Simulation summary

formula  symmetry  case  theory  result
PbWS4 (001)  #88  3.9 Å thick layer  PBEsol  surface formation energy 0.15 J/m^2
LiPd2Sb (110)  #225  11.3 Å thick layer  WC  density of states within about 0.2 eV of the Fermi energy 0.416 states/eV per atom